Calculated properties

C14H10O6U (C2/m) | r2SCAN+rVV10 | average Bader charge of U: 3.11 e | average Bader charge of H: 0.07 e | average Bader charge of C: 0.22 e | average Bader charge of O: -1.14 e
SnTi4PN2 (No. 187) | DFT-r2SCAN | density of states at the Fermi level with spin-orbit coupling: 0.52 per eV per atom
Rb2ZnPdF6 (Fm-3m) | DFT-r2SCAN | atomic volume: 15 A^3/atom
Pt2Ca6O (No. 14) | DFT-r2SCAN | 5d orbital population per Pt atom (occupied states): 9.5 | barycentre of the filled part of the Pt 5d band referenced to the Fermi energy: -3.02 eV | 2p orbital population per O atom (occupied states): 5.4 | barycentre of the filled part of the O 2p band referenced to the Fermi energy: -4.67 eV
TaY2NaO6 (No. 146) | r2SCAN with spin–orbit coupling | valence-band spin-splitting energy: 17 meV | CB spin splitting: 65 meV
In2MgS4 (No. 91) | r2SCAN shifted to the HSE06 gap | static refractive index n(0): 2.45 | electronic part of the relative permittivity (εel): 5.99 | refractive index at 589 nm: 2.66 | long-wavelength Δn: 0.003 | birefringence Δn at 589 nm: 0.000 | optical absorption edge at 1 μm⁻¹ (direct transitions only): 2.27 eV
ZnSr3Ba (No. 12) | DFT-r2SCAN | dNN(Sr–Zn): 3.18 angstrom | dNN(Ba–Zn): 3.31 angstrom
MgCu2Zn3 (Cmcm) | DFT-r2SCAN | interband ε2 at 0.5 eV: 105 | interband ε2 at 0.75 eV: 65 | interband ε2 at 1 eV: 45 | interband ε2 at 1.25 eV: 30 | interband ε2 at 1.5 eV: 25 | interband ε2 at 2 eV: 21
Mg2TcO4 (Imm2) | DFT-r2SCAN | electric field gradient Vzz at Tc: -11.1 ×10²¹ V/m² | EFG asymmetry parameter η at the Tc site: 0.22 | Tc NQCC (absolute value): 34.7 MHz | highest Tc NQR frequency: 5.76 MHz
Mg2Al17 (R-3m) | DFT-r2SCAN | bare intraband plasma frequency ħω_p: 7.34 eV | minimum principal-axis bare plasma energy ħω_p,min: 7.20 eV | energy of the lowest-lying plasmon: 14.99 eV | plasmonic FOM (−Re ε/Im ε) at 633 nm: 1.8 | absorptance averaged over the solar spectrum in the opaque limit: 11 % | light transmittance τv of a 10 nm layer: 10 %
ordered Sr0.5Ca0.5Ni (No. 38) | DFT-r2SCAN | electronic DOS at the Fermi energy: 0.55 per eV per atom
Sr6As3N (No. 14) | r2SCAN+rVV10 | VB1–VB2 splitting: 0.00 eV